Calculated properties

formula; system; theory; remark; electric quadrupole interaction constant C_Q(⁶⁷Zn) [MHz]; EFG tensor asymmetry
amorphous InGaZnO4 with a low mass density of 4.75 g cm⁻³; "Zn atom (bonded to 4 O; 3.98 Å from the defect) at an O vacancy holding one H (charge -1; as H on metal; the missing O was bonded to 3 In; nearest metals In at 1.6 Å, In at 1.9 Å, In at 2.1 Å, Zn at 3.0 Å and Zn at 3.3 Å)"; r2SCAN; "such values missed their lab check; a learned potential made the glass; it may ionize in a larger cell; metals trap two of the electrons, and in HSE06 such forms are almost never as stable as charge +1"; 26.5; 0.19